## MoVS4 [P-6m2], neutral S vacancy (next to 3 V), 24-atom cell
PBE+D3(BJ) results
mean radial displacement of the defect's first coordination shell (positive outward): 0.188 Å
largest displacement of a host atom: 0.521 Å